Calculated properties

OH-terminated amorphous SiO2 (4.1 OH nm⁻²), reaction O-H* + MoO2Cl2 → O-MoO2Cl* + HCl at a full inhibitor layer of 2,2,6,6-tetramethyl-3,5-heptanedione (enol) (bound by Hthd + OH* → C11H19O2* + H2O; 1.4 per nm²), 1.45 nm² periodic slab model by HSE06-D3(BJ)//r²SCAN+rVV10 (remark: not checked against measurements; one patch of a glass that a learned potential made; the reference layer relaxed to a lower form; the slab has a lower form) -> ETS − E(separated reactants) 0.16 eV, transition-state energy relative to the adsorbed state 0.87 eV, final-state energy with products adsorbed, relative to reactants at infinite separation -0.21 eV, overall energy change of reaction from isolated reactants to isolated products 0.05 eV